* PtZrS4 (P2/m): SevenNet-l3i5+D3(BJ) (machine-learned potential) cell volume per atom 19 Å³/atom
* Sn2HgMg2S5 (I4/mmm): SevenNet-0 (machine-learned potential) cell volume per atom 22 Å³/atom
* PbRuO3S (Amm2): SevenNet-l3i5 (machine-learned potential) cell volume per atom 15 Å³/atom
* TlGeI3 (R3m): PBEsol cell volume per atom 40 Å³/atom
* Fe2ScLiO4 (P4/mmm): PBE cell volume per atom 10 Å³/atom
* AlB3N2P2 (R3m), under 3 GPa pressure: PBEsol cell volume per atom 10 Å³/atom
* Na2PF (P3), -1.5% uniaxial strain along [0001]: PBEsol cell volume per atom 19 Å³/atom
* Zr2TiO6 (Immm), under 10 GPa pressure: PET-OMat-S+D3(BJ) (machine-learned potential) cell volume per atom 10 Å³/atom